Calculated properties

reaction Al(dmap)(CH3)2* → Al(CH3)2* + dmap* on Cu(111), dmap: 1-dimethylamino-2-propoxide / harmonic transition-state theory on optB88-vdW//rev-vdW-DF2 (remark: the same calculation in rev-vdW-DF2 missed its lab check on barriers; DFT didn't follow the whole path) / log10 of the rate constant of the forward reaction in s⁻¹ at 200 °C 1.0 / log10 of the rate constant of the forward reaction in s⁻¹ at 300 °C 3.1 / log10 of the rate constant of the forward reaction in s⁻¹ at 400 °C 4.6 / log10 of the backward rate constant in site⁻¹ s⁻¹ at 300 °C and unit coverages 9.6 / log10 of the fraction of gas-phase collisions with the surface that lead to reaction at 300 °C -5.2
the reaction CF3C(O)2CC(CF3)O* → CF3C(O)CC(CF3)O* + O* on Ir(100) / harmonic transition-state theory on optB88-vdW//rev-vdW-DF2 (remark: the same calculation in rev-vdW-DF2 missed its lab check on barriers) / log10 of the rate constant of the forward reaction in s⁻¹ at 200 °C 11.4 / log10 of the rate constant of the forward reaction in s⁻¹ at 300 °C 11.8 / log10 of the rate constant of the forward reaction in s⁻¹ at 400 °C 12.1 / log10 of the backward rate constant in site⁻¹ s⁻¹ at 300 °C and unit coverages 5.5
H-elimination step cyclo[C(CH3)(O)CHCCHCH]* → cyclo[C(CH3)(O)CHCCCH]* + H* on an Rh(100) slab / harmonic transition-state theory on optB88-vdW//rev-vdW-DF2 (remark: the same calculation in rev-vdW-DF2 missed its lab check on barriers) / log10 of the rate constant of the forward reaction in s⁻¹ at 200 °C 7.7 / log10 of the rate constant of the forward reaction in s⁻¹ at 300 °C 8.7 / log10 of the rate constant of the forward reaction in s⁻¹ at 400 °C 9.4 / log10 of the backward rate constant in site⁻¹ s⁻¹ at 300 °C and unit coverages 8.8
CH3CCH2* → CH3C* + CH2* on the Al/Cu-terminated θ-CuAl2(101) surface / harmonic transition-state theory on optB88-vdW//rev-vdW-DF2 (remark: the same calculation in rev-vdW-DF2 missed its lab check on barriers) / log10 of the rate constant of the forward reaction in s⁻¹ at 200 °C -3.0 / log10 of the rate constant of the forward reaction in s⁻¹ at 300 °C -0.3 / log10 of the rate constant of the forward reaction in s⁻¹ at 400 °C 1.6 / log10 of the backward rate constant in site⁻¹ s⁻¹ at 300 °C and unit coverages 7.4
Ru(CH2CHCHCH2)(CO)3* → Ru(CH2CHCHCH)(CO)3* + H* on Ru(0001) precovered with 10.1 O/nm², lateral cell area: 1.59 nm² / harmonic transition-state theory on optB88-vdW//rev-vdW-DF2 (remark: the same calculation in rev-vdW-DF2 missed its lab check on clean surfaces' barriers; a ligand is bound by another atom than usual; may be too fast, as any rise to the separated fragments isn't counted) / log10 of the rate constant of the forward reaction in s⁻¹ at 200 °C 2.1 / log10 of the rate constant of the forward reaction in s⁻¹ at 300 °C 4.0 / log10 of the rate constant of the forward reaction in s⁻¹ at 400 °C 5.3
reaction Hf(NH3)CpCl3* → Hf(NH2)CpCl3* + H* on Hf/N-terminated HfN(100) / harmonic transition-state theory on optB88-vdW//rev-vdW-DF2 (remark: the same calculation in rev-vdW-DF2 missed its lab check on barriers; an adsorbate's ring lies on the surface, and has nearly left its metal; the barrier may be far too high, as the path may not begin at the reactant's lowest pose) / log10 of the rate constant of the forward reaction in s⁻¹ at 200 °C -8.1 / log10 of the rate constant of the forward reaction in s⁻¹ at 300 °C -4.5 / log10 of the rate constant of the forward reaction in s⁻¹ at 400 °C -2.1
reaction AlH3(N(CH3)3)* → AlH3* + N(CH3)3* on Al/Ir-terminated IrAl(110) precovered with 15.6 Ir per nm², lateral cell area: 1.02 nm² / harmonic transition-state theory on RPBE//rev-vdW-DF2 (remark: a bond is so stretched that an adsorbate may be little more than its pieces; an adsorbed state may be short-lived; it may split as it lands; no saddle, and the path may rise further; may be too fast, as any rise to the separated fragments isn't counted) / log10 of the rate constant of the forward reaction in s⁻¹ at 200 °C 1.2 / log10 of the rate constant of the forward reaction in s⁻¹ at 300 °C 3.4 / log10 of the rate constant of the forward reaction in s⁻¹ at 400 °C 5.0
H-elimination step cyclo[CH(O)CHCHCHCHCH]* → cyclo[CCHCH(O)CHCHCH]* + H* on an W(110) slab / harmonic transition-state theory on RPBE//rev-vdW-DF2 / log10 of the rate constant of the forward reaction in s⁻¹ at 200 °C 7.2 / log10 of the rate constant of the forward reaction in s⁻¹ at 300 °C 8.3 / log10 of the rate constant of the forward reaction in s⁻¹ at 400 °C 9.0 / log10 of the backward rate constant in site⁻¹ s⁻¹ at 300 °C and unit coverages 3.1
the reaction Al(CH3CH(CH2)CH3)2(hfac)* → Al(CH3CH(CH2)CH3)(hfac)* + CH3CH(CH2)CH3* on Al/Cu-terminated η2-CuAl(001) (axes b < c < a), hfac: hexafluoroacetylacetonate / harmonic transition-state theory on r²SCAN+rVV10//rev-vdW-DF2 (remark: the same calculation in rev-vdW-DF2 missed its lab check on barriers; an earlier saddle may be higher) / log10 of the rate constant of the forward reaction in s⁻¹ at 200 °C 10.9 / log10 of the rate constant of the forward reaction in s⁻¹ at 300 °C 11.2 / log10 of the rate constant of the forward reaction in s⁻¹ at 400 °C 11.4 / log10 of the backward rate constant in site⁻¹ s⁻¹ at 300 °C and unit coverages 3.8 / log10 of the fraction of gas-phase collisions with the surface that lead to reaction at 300 °C 0.0
the reaction MoBr4* + H* → MoBr3* + HBr* on Si-terminated Mo5Si3(110) / harmonic transition-state theory on r²SCAN+rVV10//rev-vdW-DF2 (remark: the same calculation in rev-vdW-DF2 missed its lab check on barriers; the path's real top is probably higher; only an estimate, as no saddle converged) / log10 of the forward rate coefficient in s⁻¹ per surface site at 200 °C, for unit coverages of the reactants -13.8 / log10 of the forward rate coefficient in s⁻¹ per surface site at 300 °C, for unit coverages of the reactants -8.7 / log10 of the forward rate coefficient in s⁻¹ per surface site at 400 °C, for unit coverages of the reactants -5.1 / log10 of the backward rate constant in site⁻¹ s⁻¹ at 300 °C and unit coverages -11.0
surface Ti–N(CH3)2 bond scission, Ti(N(CH3)2)3* → Ti(N(CH3)2)2* + N(CH3)2*, on Si/Ti-terminated Ti5Si3(0001) / harmonic transition-state theory on r²SCAN+rVV10//rev-vdW-DF2 (remark: the same calculation in rev-vdW-DF2 missed its lab check on barriers; run without spin, with rev-vdW-DF2's change with spin added; the program warned about an electronic state) / log10 of the rate constant of the forward reaction in s⁻¹ at 200 °C 9.2 / log10 of the rate constant of the forward reaction in s⁻¹ at 300 °C 9.9 / log10 of the rate constant of the forward reaction in s⁻¹ at 400 °C 10.5 / log10 of the backward rate constant in site⁻¹ s⁻¹ at 300 °C and unit coverages 5.2
reaction NiCl* + H* → Ni* + HCl* on Ni/Si-terminated NiSi(010) (axes b < a < c) / harmonic transition-state theory on rev-vdW-DF2 (remark: this method missed its lab check on barriers; the surface itself rearranges) / log10 of the forward rate coefficient in s⁻¹ per surface site at 200 °C, for unit coverages of the reactants -2.0 / log10 of the forward rate coefficient in s⁻¹ per surface site at 300 °C, for unit coverages of the reactants 0.7 / log10 of the forward rate coefficient in s⁻¹ per surface site at 400 °C, for unit coverages of the reactants 2.7 / log10 of the backward rate constant in site⁻¹ s⁻¹ at 300 °C and unit coverages 11.4
dissociation CH3CH2OH* → CH2CH2OH* + H* on the Mo(110) surface precovered with 1.1 toluene molecules per nm², lateral cell area: 1.75 nm² / harmonic transition-state theory on optB88-vdW//rev-vdW-DF2 (remark: the same calculation in rev-vdW-DF2 missed its lab check on clean surfaces' barriers) / log10 of the rate constant of the forward reaction in s⁻¹ at 200 °C 4.9 / log10 of the rate constant of the forward reaction in s⁻¹ at 300 °C 6.2 / log10 of the rate constant of the forward reaction in s⁻¹ at 400 °C 7.0 / log10 of the backward rate constant in site⁻¹ s⁻¹ at 300 °C and unit coverages 1.9
reaction Ir(cyclo[CCH2CH2CHCHCH2CH2CH])(EtCp)* → Ir(EtCp)* + cyclo[CCH2CH2CHCHCH2CH2CH]* on Si-terminated IrSi(011) (axes b < a < c) / harmonic transition-state theory on RPBE//rev-vdW-DF2 (remark: the barrier may be far too high, as the path may not begin at the reactant's lowest pose) / log10 of the rate constant of the forward reaction in s⁻¹ at 200 °C 1.2 / log10 of the rate constant of the forward reaction in s⁻¹ at 300 °C 3.4 / log10 of the rate constant of the forward reaction in s⁻¹ at 400 °C 4.9 / log10 of the backward rate constant in site⁻¹ s⁻¹ at 300 °C and unit coverages -7.1
the reaction AlHI2* → AlI2* + H* on Al-terminated Ni2Al3(10-11) / harmonic transition-state theory on RPBE//rev-vdW-DF2 / log10 of the rate constant of the forward reaction in s⁻¹ at 200 °C 8.8 / log10 of the rate constant of the forward reaction in s⁻¹ at 300 °C 9.5 / log10 of the rate constant of the forward reaction in s⁻¹ at 400 °C 10.0 / log10 of the backward rate constant in site⁻¹ s⁻¹ at 300 °C and unit coverages 9.2 / log10 of the fraction of gas-phase collisions with the surface that lead to reaction at 300 °C 0.0
reaction Ni(tmeda)Cl2* → Ni(CH3N(CH2)CH2CH2N(CH3)CH3)Cl2* + H* on Al/Ni-terminated NiAl(110) precovered with 3.0 CH3CH(CH2)CH3 per nm², 1.64 nm² cell, tmeda: tetramethylethylenediamine / harmonic transition-state theory on RPBE//rev-vdW-DF2 (remark: the barrier may be far too high, as the path may not begin at the reactant's lowest pose; the barrier may be too low, as DFT didn't follow the whole path; may be too fast, as any rise to the separated fragments isn't counted; may be bound too weakly, as this method favours another spin; the reactant is unbound in this method, so this means little) / log10 of the rate constant of the forward reaction in s⁻¹ at 200 °C -19.6 / log10 of the rate constant of the forward reaction in s⁻¹ at 300 °C -14.2 / log10 of the rate constant of the forward reaction in s⁻¹ at 400 °C -10.3
Si2Cl6* → SiCl2SiCl3* + Cl* on CoSi2(111), Si-terminated, 1.3 iPr-amd nm⁻² precoverage, 1.49 nm² cell, iPr-amd: N,N'-diisopropylacetamidinate / harmonic transition-state theory on rev-vdW-DF2 (remark: this method missed its lab check on clean surfaces' barriers; may be too fast, as any rise to the separated fragments isn't counted) / log10 of the rate constant of the forward reaction in s⁻¹ at 200 °C 5.8 / log10 of the rate constant of the forward reaction in s⁻¹ at 300 °C 7.0 / log10 of the rate constant of the forward reaction in s⁻¹ at 400 °C 7.7 / decadic logarithm of the reactive sticking coefficient at 300 °C in the absence of blocking by the layer -5.9
elementary step ZrHBr3* → ZrBr3* + H* on D0₂₃-type ZrAl3(110) with Al termination / harmonic transition-state theory on r²SCAN+rVV10//rev-vdW-DF2 (remark: the same calculation in rev-vdW-DF2 missed its lab check on barriers) / log10 of the rate constant of the forward reaction in s⁻¹ at 200 °C 6.0 / log10 of the rate constant of the forward reaction in s⁻¹ at 300 °C 7.3 / log10 of the rate constant of the forward reaction in s⁻¹ at 400 °C 8.3 / log10 of the backward rate constant in site⁻¹ s⁻¹ at 300 °C and unit coverages 12.0